Crystal	Symmetry	System	Theory	Remark	Average change in bond distances from the unrelaxed bulk cut to the optimized geometry [%]	Maximum wire width measured from nucleus to nucleus [Å]
ruthenium (Ru)	P63/mmc	isolated [2-1-10] wire in vacuum, 1.51 nm in diameter,, 36 atoms per unit cell	r2SCAN	magnetic here, unlike the bulk, perhaps spuriously	-1.1	14.3